Computed values

Within r2SCAN+rVV10 shifted to the HSE06 gap, SrS2O6 (strontium dithionate) [R3] is found to have a refractive index n (λ → ∞) of 1.55, a high-frequency dielectric constant of 2.39, a n(589 nm) of 1.56, a long-wavelength birefringence of 0.019, a refractive-index anisotropy at 589 nm of 0.016 and a νd of 57.
C3H4N4O [P2_1/c] was studied in r2SCAN+rVV10 shifted to the HSE06 gap, where its refractive index n (λ → ∞) equals 1.75, its high-frequency dielectric constant equals 3.08, its n(589 nm) equals 1.79, its long-wavelength birefringence equals 0.413, its refractive-index anisotropy at 589 nm equals 0.449 and its νd equals 33.
Within r2SCAN shifted to the HSE06 gap with spin–orbit coupling, Li2PbP2O7 [R32] is found to have a refractive index n (λ → ∞) of 1.66, a high-frequency dielectric constant of 2.74, a n(589 nm) of 1.68, a long-wavelength birefringence of 0.003, a refractive-index anisotropy at 589 nm of 0.004 and a νd of 38.
Within r2SCAN+U shifted to the HSE06 gap, MnCrGeF6 [Cc] is found to have a refractive index n (λ → ∞) of 1.55, a high-frequency dielectric constant of 2.39, a n(589 nm) of 1.57, a long-wavelength birefringence of 0.020, a refractive-index anisotropy at 589 nm of 0.022 and a νd of 41.
CeAgPa2O8 [F222] was studied in r2SCAN shifted to the HSE06 gap, where its refractive index n (λ → ∞) equals 2.45, its high-frequency dielectric constant equals 6.01, its n(589 nm) equals 3.24, its long-wavelength birefringence equals 0.229, its refractive-index anisotropy at 589 nm equals 1.630 and its threshold energy for direct absorption of 1 per micrometer equals 2.08 eV.
Within r2SCAN+U+rVV10 shifted to the HSE06 gap, Rb2MnPdBr6 [Fm-3m] is found to have a refractive index n (λ → ∞) of 2.28, a high-frequency dielectric constant of 5.22, a n(589 nm) of 3.79, a threshold energy for direct absorption of 1 per micrometer of 1.90 eV, a calculated absorption threshold measured from the band-gap energy of 0.88 eV and a threshold energy for direct absorption of 10 per micrometer of 2.07 eV.
BaTa2O6 [Pmma] was studied in r2SCAN shifted to the HSE06 gap, where its refractive index n (λ → ∞) equals 2.07, its high-frequency dielectric constant equals 4.30, its n(589 nm) equals 2.13, its long-wavelength birefringence equals 0.141, its refractive-index anisotropy at 589 nm equals 0.166 and its νd equals 28.
HgCr2(P2O7)2 [P-1] was studied in r2SCAN+U shifted to the HSE06 gap, where its refractive index n (λ → ∞) equals 1.77, its high-frequency dielectric constant equals 3.12, its n(589 nm) equals 1.79, its long-wavelength birefringence equals 0.053, its refractive-index anisotropy at 589 nm equals 0.057 and its νd equals 38.
Within r2SCAN shifted to the HSE06 gap, LuZnPO [R-3m] is found to have a refractive index n (λ → ∞) of 2.80, a high-frequency dielectric constant of 7.83, a n(589 nm) of 3.02, a long-wavelength birefringence of 0.048, a refractive-index anisotropy at 589 nm of 0.049 and a threshold energy for direct absorption of 1 per micrometer of 2.79 eV.
Within r2SCAN+rVV10 shifted to the HSE06 gap, K2PtI2Br4 [I4/mmm] is found to have a refractive index n (λ → ∞) of 2.24, a high-frequency dielectric constant of 5.01, a n(589 nm) of 2.68, a long-wavelength birefringence of 0.222, a refractive-index anisotropy at 589 nm of 0.589 and a threshold energy for direct absorption of 1 per micrometer of 2.15 eV.
SrPbBr2F2 [P4mm] was studied in r2SCAN shifted to the HSE06 gap with spin–orbit coupling, where its refractive index n (λ → ∞) equals 2.02, its high-frequency dielectric constant equals 4.07, its n(589 nm) equals 2.09, its long-wavelength birefringence equals 0.100, its refractive-index anisotropy at 589 nm equals 0.118 and its νd equals 19.
Tl2AgNbS4 [Fddd] was studied in r2SCAN+rVV10 shifted to the HSE06 gap, where its refractive index n (λ → ∞) equals 2.62, its high-frequency dielectric constant equals 6.88, its n(589 nm) equals 2.86, its long-wavelength birefringence equals 0.067, its refractive-index anisotropy at 589 nm equals 0.072 and its threshold energy for direct absorption of 1 per micrometer equals 3.01 eV.